DFT results

compound	space group	case	theory	result
C6H4F8N2O6	No. 2	+1.6% isotropic strain within the (100) plane	GW (G0W0 from HSE06)	computed E_g^dir 9.791 eV
C5RuSe5	No. 15	-	r2SCAN meta-GGA	reciprocal of the direction-averaged inverse hole effective mass 1.064 m₀